Within r2SCAN+SOC, As7 Ga8 Sb1 (space group #216) (remark: The undoped crystal's own electrons and holes change the coefficient by 10 μV/K or more up to 10¹⁸ per cm³ at 600 K and up to 10¹⁹ at 900 K, and the second set's often at heavier doping and lower temperature too. Those values, of which some even have their sign reversed, hang on the gap, and on giving electrons and holes the same relaxation time. r2SCAN usually makes a gap too narrow. HSE06 gives these bands a gap of 0.83 eV) is found to have an undoped Seebeck coefficient at 300 K in the density-of-states scattering model of -669 μV/K, an undoped Seebeck coefficient at 600 K in the density-of-states scattering model of -322 μV/K and an undoped Seebeck coefficient at 900 K in the density-of-states scattering model of -210 μV/K. Ca1 Sc2 Te4 (space group #10) was studied in r2SCAN+rVV10, where its Ca RMS displacement per axis at 298 K equals 0.108 Å, its Sc RMS displacement per axis at 298 K equals 0.104 Å and its Te RMS displacement per axis at 298 K equals 0.101 Å. Within r²SCAN, orthorhombic lanthanum gallate (space group #62) (calculated at 600 K) is found to have an a-axis phonon thermal conductivity κph of 2.7 W/m·K, a lattice thermal conductivity along the b axis of 2.3 W/m·K and a c-axis lattice thermal conductivity of 2.9 W/m·K. Within r2SCAN+SOC, electrons in Ba2Sr2P2O (space group I4/mmm) (remark: The undoped crystal's own electrons and holes change the coefficient by 10 μV/K or more up to 10¹⁸ per cm³ at 900 K, and the second set's often at heavier doping and lower temperature too. Those values hang on the gap, and on giving electrons and holes the same relaxation time. r2SCAN usually makes a gap too narrow. HSE06 gives these bands a gap of 1.19 eV) is found to have a S at carrier concentration 1e+18 cm⁻³ and T = 600 K of -451 μV/K, a S at carrier concentration 1e+19 cm⁻³ and T = 600 K of -258 μV/K and a S at carrier concentration 1e+20 cm⁻³ and T = 600 K of -101 μV/K.